Simulation summary

crystal, space group, case, method, remark, energy relative to the Pm ordering with 46% unlike pairs [meV per atom]
ScGaAl2N4, Cm, -, AM05, doubtful: it includes the strain energy of another functional's geometry, -2.169
Ni2Fe2Co2Pd, Cm, R3m order with 0% unlike pairs, MACE-MPA-0 (machine-learned potential), -, 3.542